Simulation summary

## A-lanthana, substitutional Mn on the La site (Mn_La), charge -1, spin 5/2, about C3v symmetry, nucleus: La with 7 O at 2.35 to 2.81 Å, 5.52 Å from the atom with the most spin
r2SCAN on HSE06 geometries results
remark: hardly checked against measurements for such a metal; the isotropic part lacks core polarization
¹³⁹La Fermi contact hyperfine coupling: 0.76 MHz
¹³⁹La dipolar hyperfine term A_dip (A∥ = A_iso + 2A_dip): 0.21 MHz